According to r2SCAN, monoclinic CaPtSi in P21/c, no. 14 has a flat-surface solar absorptance of 47 %, a Q_LSP (−ε′/ε″) at 532 nm of 0.00, a spectral reflectance at 532 nm of 49 %, a visible light transmission (VLT) at 10 nm film thickness of 28 % and a polarization contrast in reflectance at 532 nm of 4 points. According to r2SCAN, cubic Pd2AlGe in Fm-3m, no. 225 has a flat-surface solar absorptance of 34 %, a Q_LSP (−ε′/ε″) at 633 nm of 0.50, a spectral reflectance at 633 nm of 65 %, a visible light transmission (VLT) at 10 nm film thickness of 26 %, a polarization contrast in reflectance at 633 nm of 0 points and an intermediate-to-maximum principal plasma frequency ratio of 1.